Calculated properties

Formula & Symmetry & Functional & Result \\
\hline
triclinic AgBaF5 & P-1, no. 2 & r2SCAN shifted to the HSE06 gap & zero-frequency electronic refractive index 1.74; electronic contribution to the dielectric constant 3.01; refractive index n (λ = 589 nm) 1.79; static electronic birefringence 0.332; birefringence (λ = 589 nm) 0.392; Abbe number (ν_d) 14 \\
monoclinic CuZn3O9P2 & C2/m, no. 12 & r²SCAN & main component V_zz of the EFG tensor at Cu -20.4 ×10²¹ V/m²; electric field gradient asymmetry η at the copper nucleus 0.10; Cu NQCC (absolute value) 108 MHz; highest zero-field quadrupole resonance frequency of the Cu nuclei 54.2 MHz \\
orthorhombic EuLiGe2 & Pnma, no. 62 & r²SCAN & per-atom electron population of the occupied Eu(5d) states 1.7; europium 5d band centre (filled states only, Fermi level at zero) -2.79 eV; per-atom electron population of the occupied Eu(4f) states 6.8; europium 4f band centre (filled states only, Fermi level at zero) -0.34 eV; per-atom electron population of the occupied Ge(4s) states 1.3; germanium 4s band centre (filled states only, Fermi level at zero) -8.35 eV \\
gamma′-AlCo3 & - & r²SCAN & reflectivity for light of wavelength 450 nm 55 %; reflectivity for light of wavelength 550 nm 49 %; reflectivity for light of wavelength 633 nm 60 %; reflectivity for light of wavelength 650 nm 61 % \\
monoclinic Zn3Au2Ca & C2/m, no. 12 & r²SCAN & perceptual lightness L* 88; a* 3; color parameter b* 3; chroma C* 4 \\
monoclinic CeSrCs2Se4 & P2/m, no. 10 & r2SCAN+SOC & spin-splitting energy ΔE (VB) 0.00 meV; spin-splitting coefficient α_VB 0.00 eV Å; conduction-electron spin splitting 0.00 meV; spin-splitting strength α in the conduction band 0.00 eV Å \\
TaRuIrZn & F-43m & r²SCAN & average QTAIM atomic volume of Ta 12.1 Å³; average QTAIM atomic volume of Ru 16.5 Å³; average QTAIM atomic volume of Ir 19.5 Å³; average QTAIM atomic volume of Zn 10.5 Å³ \\
CHF2KO4S2 & P21/c & r2SCAN+rVV10 & per-atom electron population of the occupied S(3p) states 1.5; VBM-referenced center of mass of the occupied S 3p partial DOS -7.35 eV; per-atom electron population of the occupied O(2p) states 4.8; VBM-referenced center of mass of the occupied O 2p partial DOS -3.50 eV; per-atom electron population of the occupied F(2p) states 5.4; VBM-referenced center of mass of the occupied F 2p partial DOS -5.43 eV \\
tetragonal Ni4Sr2Sb3As & P-4m2, no. 115 & r²SCAN & ρλ along the worst axis 37.5 ×10⁻¹⁶ Ω m² \\
orthorhombic ZnNi2Fe & Pmmm, no. 47 & r²SCAN & μ_0M_s 1.02 T; spin polarization of the density of states at the Fermi level -38 % \\
monoclinic Bi2Zn2Ba3Sb2 & C2/m, no. 12 & HSE06 & calculated energy gap including spin-orbit interaction 0.00 eV \\
orthorhombic VO(SO4)·5H2O & - & r2SCAN+U+rVV10 & b-axis hole mass m_h,b 32 m_e \\
rhombohedral RaTiB2O6 & R-3m, no. 166 & r²SCAN & ΔE(VB1–VB2) 0.35 eV \\
orthorhombic dicalcium ruthenate & Pbca, no. 61 & r²SCAN & main component V_zz of the EFG tensor at Ca 2.73 ×10²¹ V/m²; electric field gradient asymmetry η at the calcium nucleus 0.81; Ca NQCC (absolute value) 2.69 MHz; highest zero-field quadrupole resonance frequency of the Ca nuclei 0.535 MHz; main component V_zz of the EFG tensor at Ru 9.51 ×10²¹ V/m²; electric field gradient asymmetry η at the ruthenium nucleus 0.10 \\
cubic MnZn3Se4 & P-43m, no. 215 & r²SCAN & Mn NQCC (absolute value) 0.230 MHz; highest zero-field quadrupole resonance frequency of the Mn nuclei 0.069 MHz; main component V_zz of the EFG tensor at Se -7.21 ×10²¹ V/m²; electric field gradient asymmetry η at the selenium nucleus 0.01 \\
tetragonal Ir2La5Sb & I4/mcm, no. 140 & r²SCAN & μ_0M_s 0.019 T; spin polarization of the density of states at the Fermi level -12 % \\